1. wurtzite zinc oxide, complex formed by a nitrogen-on-oxygen substitution and a copper-on-zinc substitution, charge -1, spin 1/2, about C3v symmetry, nucleus: Cu with 1 N at 1.87 Å and 3 O at 2.04 Å, part of the defect and with the most spin: DD-PBE0 on HSE06 geometries (remark: transition-metal guests' couplings missed their lab check; the orbital term is left out, and may be large) axial ⁶³Cu hyperfine coupling b (A∥ = a + 2b) 276 MHz
2. wurtzite gallium nitride, complex formed by a fluorine-on-nitrogen substitution and a boron-on-gallium substitution, charge +1, spin 1/2, about C1 symmetry, nucleus: Ga with 3 N at 1.91 to 1.92 Å and 1 F at 1.97 Å, 3.33 Å from the atom with the most spin: PBEsol on HSE06 geometries (remark: this charge is never the stable one; the isotropic part lacks core polarization) isotropic ⁶⁹Ga hyperfine coupling a 124 MHz, axial ⁶⁹Ga hyperfine coupling b (A∥ = a + 2b) 9.01 MHz
3. non-crystalline Ga2O3, Ga atom (bonded to 3 O; to 4 O without the defect; 2.30 Å from the defect) at an O vacancy holding two H (charge +2; as one H on metal and a hydroxyl; the missing O was bonded to 3 Ga; nearest metals Ga at 1.8 Å, Ga at 1.8 Å, Ga at 2.3 Å, Ga at 2.9 Å and Ga at 3.3 Å): HSE06 on r2SCAN geometries (remark: such values missed their lab check; a learned potential made the glass) quadrupole coupling C_Q of ⁷¹Ga 60.1 MHz
4. Ir(111) with no preadsorbed species, band of the umbrella of CH3 bonded to Si (3 modes per cell) at the reacting site before the step Cl* + SiMe3* → SiMe3Cl (earlier: SiMe3Cl dissociates at its bond to Cl), 1.0 nm² supercell: r2SCAN+rVV10 (remark: such values missed their lab check in r2SCAN+rVV10) harmonic wavenumber of the band's lowest mode 1243 cm-1, harmonic wavenumber of the band's highest mode 1255 cm-1